Simulation summary

formula	space group	theory	lowest zone-centre optical mode frequency [cm⁻¹]	ω_max(Γ) with LO–TO splitting [cm⁻¹]
Cu2ZnSiSe4	Pc	r²SCAN+rVV10	51	420